{"formula": "layered α-lithium aluminate", "case": "(11-20) surface, film thickness 8.4 Å", "xc": "rSCAN", "CBM depth below vacuum [eV]": 2.05}